DFT (r2SCAN) gives interstitial As (As$_{i}$) in rhombohedral YOF (space group R$\bar{3}$m) a distance between As and its nearest neighbor O in the +1 charge state of 1.89 Å and a distance between As and its nearest neighbor O in the -1 charge state of 1.89 Å.
LAK on r2SCAN geometries gives an O atom (bonded to 2 Ga and 1 Zn; 2.97 Å from the defect) at interstitial H (charge +1; as a hydroxyl; nearest metals Ga at 2.5 Å, Ga at 2.5 Å, Zn at 2.6 Å, Zn at 2.9 Å and Ga at 3.1 Å) in amorphous Ga-Zn mixed oxide with a molar Ga-to-Zn ratio of 5:1 (remark: such values missed their lab check; a learned potential made the glass) a ¹⁷O quadrupole coupling C_Q (eQV_zz/h) of 4.26 MHz.
r2SCAN+rVV10 gives zinc blende GaN with Mg on 33.3% of the cation sites and Ta on 16.7% of the cation sites (stress-free, one quasi-random Ga24Mg16Ta8N48 cell) an effective coordination number of nitrogen of 3.8 and an average first-shell bond length of N of 1.982 Å.
PBE0-D3(BJ) predicts that the gas-phase reaction GaCl2(NMe2) → GaHCl2 + MeN=CH2 (remark: not checked against measurements) has a reaction enthalpy at 298 K of 139.6 kJ/mol and an entropy of reaction at 298 K and 1 bar of 168 J/(mol K).
ωB97M-V//ωB97X-D3(BJ) gives gaseous Ta(NMe2) (name: (dimethylamido)tantalum) (remark: a ground state's spin is unsure; not a one-electron transition, so may not be a spectrum's first strong band) a ΔE$_{relax}$ (cation, neutral geometry → cation geometry) of -0.13 eV.
DD-r2SCAN gives Cr on Hf's site in monoclinic HfO2 (space group P21/c) (net spin 1 μB at charge +1 and 2 μB at charge 0) (remark: the host also self-traps holes; from an extrapolated curve; such barriers missed their lab check, and real ones can be far lower) a classical barrier to hole trapping by the defect in charge state 0, from configuration-coordinate curves of 0.01 eV and a Marcus-theory energy barrier to hole capture, initial charge 0 of 0.02 eV.
transition-state theory with Eckart tunneling on PBE0-D3(BJ)//ωB97X-D3(BJ) gives the gas-phase protolysis Ni(tmeda)Cl2 + HI → Ni(tmeda)ClI + HCl (tmeda: tetramethylethylenediamine) (remark: the same calculation in ωB97M-V missed its lab check on rates) a log₁₀[k$_∞$(100 °C)/(cm³ molec⁻¹ s⁻¹)] of -11.9, a log₁₀[k$_∞$(200 °C)/(cm³ molec⁻¹ s⁻¹)] of -12.4, a log₁₀[k$_∞$(300 °C)/(cm³ molec⁻¹ s⁻¹)] of -12.6 and a log₁₀[k$_∞$(400 °C)/(cm³ molec⁻¹ s⁻¹)] of -12.8.
rev-vdW-DF2 predicts that CH$_3$NH on Ni/Si-terminated NiSi(111) (remark: this method missed its lab check) has an E$_{form}$ (ref. CH$_4$(g), NH$_3$(g), H$_2$(g)) of -0.19 eV.